Ge1 I1 O2 Sb1 (space group I4mm, tetragonal) by PBEsol -> frequency of the lowest Γ-point optical mode (negative values denote imaginary frequencies) -52.29 cm⁻¹, average high-frequency dielectric constant 9.252, isotropically averaged refractive index n(λ → ∞) 3.042